PBEsol gives GaAlBSb3 (space group C2221) a hole effective mass (harmonic mean over directions) of 0.142 m_0, a modulus of rigidity (Hill average) of 39.63 GPa, a Young's modulus (Voigt–Reuss–Hill average) of 98.71 GPa, a Poisson's ratio (Hill) of 0.245 and a Vickers hardness (empirical model) of 5.984 GPa.